Computed values

Calculations on Hf-site Zr complexed with Hf-site Ti in ferroelectric orthorhombic HfO2 (charge -1, spin 1/2, about C1 symmetry, nucleus: O with 3 Hf at 2.09 to 2.20 Å and 1 Ti at 2.18 Å, 2.18 Å from the atom with the most spin) with r2SCAN on HSE06 geometries (remark: the electron may be partly the host's own; in a test radical the isotropic part was over 25% off the all-electron value) yield an isotropic ¹⁷O hyperfine coupling a of -0.01 MHz and an axial ¹⁷O hyperfine coupling b (A∥ = a + 2b) of -2.27 MHz.
Calculations on Zr-site Os in monoclinic ZrO2 (charge +3, spin 1/2, about C1 symmetry, nucleus: O with 1 Os at 1.94 Å and 3 Zr at 2.28 to 2.49 Å, 1.94 Å from the atom with the most spin) with DFT-HSE06 yield an isotropic ¹⁷O hyperfine coupling a of -6.26 MHz, an axial ¹⁷O hyperfine coupling b (A∥ = a + 2b) of -16.1 MHz, a quadrupole coupling eQVzz/h of ¹⁷O of -6.85 MHz, a field-gradient asymmetry η of 0.39, a net spin on the atom (in its Voronoi cell) of 0.081 electrons and a net s spin on the atom (in its PAW sphere) of 0.001 electrons.
Calculations on Al-site Zn complexed with O-site N in α-Al2O3 (charge 0, spin 1, about C1 symmetry, nucleus: O with 4 Al at 1.86 to 1.99 Å, 2.61 Å from the atom with the most spin) with DD-PBE0 on HSE06 geometries yield an isotropic ¹⁷O hyperfine coupling a of -6.14 MHz, an axial ¹⁷O hyperfine coupling b (A∥ = a + 2b) of -4.18 MHz, a quadrupole coupling eQVzz/h of ¹⁷O of 2.08 MHz and a net spin on the atom (in its Voronoi cell) of 0.042 electrons.
Calculations on Hf-site Ta complexed with Zr-site La in HfZrO4 (space group Pc) (polar orthorhombic phase, Hf and Zr in alternate (001) planes, charge +1, spin 1/2, about C1 symmetry, nucleus: O with 1 O at 2.07 Å, 2 Hf at 2.20 to 2.33 Å and 2 Zr at 2.22 to 2.27 Å, 2.07 Å from the atom with the most spin) with DD-PBE0 on HSE06 geometries (remark: a lower, rearranged state exists) yield an isotropic ¹⁷O hyperfine coupling a of -67.6 MHz, an axial ¹⁷O hyperfine coupling b (A∥ = a + 2b) of -65.2 MHz, a quadrupole coupling eQVzz/h of ¹⁷O of -6.35 MHz and a net spin on the atom (in its Voronoi cell) of 0.399 electrons.